DFT results

crystal	system	method	remark	segregation energy from a substitutional site in bulk W (negative if bound) (most stable site) [eV]
Mg at the Σ9 (114)[1-10] symmetric tilt grain boundary in bcc W	one solute atom per 0.85 nm²	DFT-r2SCAN	this method missed its lab check	-1.36